Calculated properties

harmonic phonons in HSE06 (with PBEsol+U's Born charges) run on Ti2Si2O7 [C2/m] finished: root-mean-square displacement of Ti along one axis at 298 K by HSE06 = 0.064 Å, mean frequency of Ti's vibrations by HSE06 = 287 cm⁻¹